Computed values

| Compound | Space group | Case | Functional | Remark | Result |
|---|---|---|---|---|---|
| diamond-cubic Ge | Fd-3m | C on Ge's site next to a vacancy of Ge, at the measured lattice, charge -1, spin 1/2, about Cs symmetry, nucleus: Ge with 4 Ge at 2.44 to 2.48 Å, 3.55 Å from the atom with the most spin | r2SCAN on HSE06 geometries | sensitive to the k-mesh; the isotropic part lacks core polarization | ⁷³Ge Fermi contact hyperfine interaction -13.7 MHz; ⁷³Ge dipolar hyperfine constant T (A∥ = a_iso + 2T) -2.70 MHz |
| clean Pt(111) single-crystal surface | - | ordered monolayer of the phosphonic acid C10H6F17O3P (R-PO(OH)2 → RPO3* + H2, R = 1H,1H,2H,2H-perfluorodecyl) | rev-vdW-DF2 | not checked against measurements; a small difference, which magnifies errors | incremental reaction energy per added molecule (2.50 → 3.00 nm⁻², negative if exothermic) -0.7 eV; incremental reaction energy per added molecule (3.00 → 3.75 nm⁻², negative if exothermic) -0.3 eV |